Compound & Symmetry & Theory & Remark & Result \\
\hline
NiSnF4 & P-1 & Boltzmann equation in r2SCAN+U & without scattering by spins & ratio of the largest to the smallest principal lattice thermal conductivity at 300 K in r2SCAN with a Hubbard U correction 1.38; smallest principal value of the r2SCAN+U lattice thermal conductivity tensor at 300 K 1.18 W/m·K; r2SCAN+U BTE lattice thermal conductivity κ$_{lat}$ at 300 K, averaged over x, y and z 1.44 W/m·K \\
NiAlW$_{2}$O$_{8}$ & No. 1 & Boltzmann equation in r2SCAN+U & without scattering by spins & ratio of the largest to the smallest principal lattice thermal conductivity at 300 K in r2SCAN with a Hubbard U correction 1.41; smallest principal value of the r2SCAN+U lattice thermal conductivity tensor at 300 K 7.22 W/m·K; r2SCAN+U BTE lattice thermal conductivity κ$_{lat}$ at 300 K, averaged over x, y and z 8.46 W/m·K \\
usovite-type Ba$_{2}$CaCuV$_{2}$F$_{14}$ & - & Boltzmann equation in r2SCAN+U & without scattering by spins & ratio of the largest to the smallest principal lattice thermal conductivity at 300 K in r2SCAN with a Hubbard U correction 1.26; smallest principal value of the r2SCAN+U lattice thermal conductivity tensor at 300 K 1.04 W/m·K; r2SCAN+U BTE lattice thermal conductivity κ$_{lat}$ at 300 K, averaged over x, y and z 1.18 W/m·K \\
CaMnSiO$_{4}$ & No. 62 & Boltzmann equation in r2SCAN+U & without scattering by spins & ratio of the largest to the smallest principal lattice thermal conductivity at 300 K in r2SCAN with a Hubbard U correction 1.49; smallest principal value of the r2SCAN+U lattice thermal conductivity tensor at 300 K 3.59 W/m·K; r2SCAN+U BTE lattice thermal conductivity κ$_{lat}$ at 300 K, averaged over x, y and z 4.78 W/m·K \\
Li$_{4}$NiSi$_{2}$O$_{7}$ & No. 9 & Boltzmann equation in r2SCAN+U & without scattering by spins & ratio of the largest to the smallest principal lattice thermal conductivity at 300 K in r2SCAN with a Hubbard U correction 1.4; smallest principal value of the r2SCAN+U lattice thermal conductivity tensor at 300 K 3.34 W/m·K; r2SCAN+U BTE lattice thermal conductivity κ$_{lat}$ at 300 K, averaged over x, y and z 3.98 W/m·K \\
Mn$_{3}$WO$_{6}$ & No. 148 & Boltzmann equation in r2SCAN+U & without scattering by spins & ratio of the largest to the smallest principal lattice thermal conductivity at 300 K in r2SCAN with a Hubbard U correction 1.15; smallest principal value of the r2SCAN+U lattice thermal conductivity tensor at 300 K 1.86 W/m·K; r2SCAN+U BTE lattice thermal conductivity κ$_{lat}$ at 300 K, averaged over x, y and z 2.05 W/m·K \\
RaCu(PO$_{4}$)F & No. 19 & Boltzmann equation in r2SCAN+U & without scattering by spins & ratio of the largest to the smallest principal lattice thermal conductivity at 300 K in r2SCAN with a Hubbard U correction 1.25; smallest principal value of the r2SCAN+U lattice thermal conductivity tensor at 300 K 1.57 W/m·K; r2SCAN+U BTE lattice thermal conductivity κ$_{lat}$ at 300 K, averaged over x, y and z 1.77 W/m·K \\
Fe8O9 & P-1 & Boltzmann equation in r2SCAN+U & without scattering by spins & ratio of the largest to the smallest principal lattice thermal conductivity at 300 K in r2SCAN with a Hubbard U correction 1.17; smallest principal value of the r2SCAN+U lattice thermal conductivity tensor at 300 K 3.77 W/m·K; r2SCAN+U BTE lattice thermal conductivity κ$_{lat}$ at 300 K, averaged over x, y and z 4.10 W/m·K \\
BaCuO$_{2}$(O$_{2}$) & No. 2 & Boltzmann equation in r2SCAN+U & without scattering by spins & ratio of the largest to the smallest principal lattice thermal conductivity at 300 K in r2SCAN with a Hubbard U correction 1.53; smallest principal value of the r2SCAN+U lattice thermal conductivity tensor at 300 K 2.14 W/m·K; r2SCAN+U BTE lattice thermal conductivity κ$_{lat}$ at 300 K, averaged over x, y and z 2.65 W/m·K \\
ZnNi$_{9}$O$_{10}$ & No. 2 & Boltzmann equation in r2SCAN+U & without scattering by spins & ratio of the largest to the smallest principal lattice thermal conductivity at 300 K in r2SCAN with a Hubbard U correction 1.13; smallest principal value of the r2SCAN+U lattice thermal conductivity tensor at 300 K 19.7 W/m·K; r2SCAN+U BTE lattice thermal conductivity κ$_{lat}$ at 300 K, averaged over x, y and z 21.05 W/m·K \\
PrMn2O5 & Pbam & Boltzmann equation in r2SCAN+U & without scattering by spins & ratio of the largest to the smallest principal lattice thermal conductivity at 300 K in r2SCAN with a Hubbard U correction 1.47; smallest principal value of the r2SCAN+U lattice thermal conductivity tensor at 300 K 10.71 W/m·K; r2SCAN+U BTE lattice thermal conductivity κ$_{lat}$ at 300 K, averaged over x, y and z 13.35 W/m·K \\
CuNiMnO4 & Imma & Boltzmann equation in r2SCAN+U & without scattering by electrons or spins & ratio of the largest to the smallest principal lattice thermal conductivity at 300 K in r2SCAN with a Hubbard U correction 1.86; smallest principal value of the r2SCAN+U lattice thermal conductivity tensor at 300 K 5.11 W/m·K; r2SCAN+U BTE lattice thermal conductivity κ$_{lat}$ at 300 K, averaged over x, y and z 6.95 W/m·K \\
WMo$_{2}$O$_{6}$ & No. 136 & Boltzmann equation in r2SCAN+U & without scattering by spins & ratio of the largest to the smallest principal lattice thermal conductivity at 300 K in r2SCAN with a Hubbard U correction 1.12; smallest principal value of the r2SCAN+U lattice thermal conductivity tensor at 300 K 24.01 W/m·K; r2SCAN+U BTE lattice thermal conductivity κ$_{lat}$ at 300 K, averaged over x, y and z 25.87 W/m·K \\
Y$_{2}$Cu$_{2}$O$_{5}$ & No. 62 & Boltzmann equation in r2SCAN+U & without scattering by spins & ratio of the largest to the smallest principal lattice thermal conductivity at 300 K in r2SCAN with a Hubbard U correction 1.03; smallest principal value of the r2SCAN+U lattice thermal conductivity tensor at 300 K 6.42 W/m·K; r2SCAN+U BTE lattice thermal conductivity κ$_{lat}$ at 300 K, averaged over x, y and z 6.52 W/m·K \\
LuWO$_{4}$ & No. 13 & Boltzmann equation in r2SCAN+U & without scattering by spins & ratio of the largest to the smallest principal lattice thermal conductivity at 300 K in r2SCAN with a Hubbard U correction 1.8; smallest principal value of the r2SCAN+U lattice thermal conductivity tensor at 300 K 4.53 W/m·K; r2SCAN+U BTE lattice thermal conductivity κ$_{lat}$ at 300 K, averaged over x, y and z 6.61 W/m·K \\
FeCrTeO$_{6}$ & No. 102 & Boltzmann equation in r2SCAN+U & without scattering by spins & ratio of the largest to the smallest principal lattice thermal conductivity at 300 K in r2SCAN with a Hubbard U correction 1.13; smallest principal value of the r2SCAN+U lattice thermal conductivity tensor at 300 K 23.76 W/m·K; r2SCAN+U BTE lattice thermal conductivity κ$_{lat}$ at 300 K, averaged over x, y and z 24.81 W/m·K \\
Fe$_{2}$GeO$_{5}$ & No. 2 & Boltzmann equation in r2SCAN+U & without scattering by spins & ratio of the largest to the smallest principal lattice thermal conductivity at 300 K in r2SCAN with a Hubbard U correction 1.38; smallest principal value of the r2SCAN+U lattice thermal conductivity tensor at 300 K 7.20 W/m·K; r2SCAN+U BTE lattice thermal conductivity κ$_{lat}$ at 300 K, averaged over x, y and z 8.30 W/m·K \\
crednerite (CuMnO$_{2}$) & - & Boltzmann equation in r2SCAN+U & without scattering by spins & ratio of the largest to the smallest principal lattice thermal conductivity at 300 K in r2SCAN with a Hubbard U correction 3.05; smallest principal value of the r2SCAN+U lattice thermal conductivity tensor at 300 K 10.23 W/m·K; r2SCAN+U BTE lattice thermal conductivity κ$_{lat}$ at 300 K, averaged over x, y and z 23.36 W/m·K \\
MnZrO$_{3}$ & No. 161 & Boltzmann equation in r2SCAN+U & without scattering by spins & ratio of the largest to the smallest principal lattice thermal conductivity at 300 K in r2SCAN with a Hubbard U correction 1.1; smallest principal value of the r2SCAN+U lattice thermal conductivity tensor at 300 K 6.93 W/m·K; r2SCAN+U BTE lattice thermal conductivity κ$_{lat}$ at 300 K, averaged over x, y and z 7.17 W/m·K \\
Ba$_{3}$Fe$_{2}$TiO$_{8}$ & No. 40 & Boltzmann equation in r2SCAN+U & without scattering by spins & ratio of the largest to the smallest principal lattice thermal conductivity at 300 K in r2SCAN with a Hubbard U correction 1.32; smallest principal value of the r2SCAN+U lattice thermal conductivity tensor at 300 K 2.24 W/m·K; r2SCAN+U BTE lattice thermal conductivity κ$_{lat}$ at 300 K, averaged over x, y and z 2.65 W/m·K \\
V2(SO4)3 & P21/c & Boltzmann equation in r2SCAN+U & without scattering by spins & ratio of the largest to the smallest principal lattice thermal conductivity at 300 K in r2SCAN with a Hubbard U correction 1.23 \\
Ni$_{6}$O$_{7}$ & No. 2 & Boltzmann equation in r2SCAN+U & without scattering by spins & ratio of the largest to the smallest principal lattice thermal conductivity at 300 K in r2SCAN with a Hubbard U correction 1.26; smallest principal value of the r2SCAN+U lattice thermal conductivity tensor at 300 K 8.30 W/m·K; r2SCAN+U BTE lattice thermal conductivity κ$_{lat}$ at 300 K, averaged over x, y and z 9.70 W/m·K \\
NiRhTeO6 & P42nm & Boltzmann equation in r2SCAN+U & without scattering by spins & ratio of the largest to the smallest principal lattice thermal conductivity at 300 K in r2SCAN with a Hubbard U correction 1.38; smallest principal value of the r2SCAN+U lattice thermal conductivity tensor at 300 K 25.46 W/m·K; r2SCAN+U BTE lattice thermal conductivity κ$_{lat}$ at 300 K, averaged over x, y and z 28.66 W/m·K \\
Ba$_{2}$Co(SeO$_{3}$)$_{3}$ & No. 2 & Boltzmann equation in r2SCAN+U & without scattering by spins & ratio of the largest to the smallest principal lattice thermal conductivity at 300 K in r2SCAN with a Hubbard U correction 1.43; smallest principal value of the r2SCAN+U lattice thermal conductivity tensor at 300 K 0.88 W/m·K; r2SCAN+U BTE lattice thermal conductivity κ$_{lat}$ at 300 K, averaged over x, y and z 1.06 W/m·K \\